DFT results

Calculations on monoclinic CaNa₂O₈S₂ [C2/c, No. 15] with r2SCAN yield a phonon free energy Fph(50 K) of 84 meV per atom, a phonon free energy Fph(100 K) of 82 meV per atom, a phonon free energy Fph(200 K) of 72 meV per atom, a phonon free energy Fph(298 K) of 54 meV per atom, a phonon free energy Fph(600 K) of -33 meV per atom and a phonon free energy Fph(1000 K) of -199 meV per atom.

Calculations on orthorhombic BaMg₅Si₃ [Cmcm, No. 63] with r2SCAN yield a phonon free energy Fph(50 K) of 37 meV per atom, a phonon free energy Fph(100 K) of 34 meV per atom, a phonon free energy Fph(200 K) of 18 meV per atom, a phonon free energy Fph(298 K) of -8 meV per atom, a phonon free energy Fph(600 K) of -129 meV per atom and a phonon free energy Fph(1000 K) of -349 meV per atom.

With r2SCAN, we obtain for Cr4GeS8 [F-43m] a phonon free energy Fph(50 K) of 47 meV per atom, a phonon free energy Fph(100 K) of 45 meV per atom, a phonon free energy Fph(200 K) of 34 meV per atom, a phonon free energy Fph(298 K) of 13 meV per atom, a phonon free energy Fph(600 K) of -90 meV per atom and a phonon free energy Fph(1000 K) of -285 meV per atom.

With r2SCAN, we obtain for cubic GaLi₂Pd [F4̄3m, No. 216] a phonon free energy Fph(50 K) of 43 meV per atom, a phonon free energy Fph(100 K) of 40 meV per atom, a phonon free energy Fph(200 K) of 25 meV per atom, a phonon free energy Fph(298 K) of 0.0 meV per atom, a phonon free energy Fph(600 K) of -117 meV per atom and a phonon free energy Fph(1000 K) of -330 meV per atom.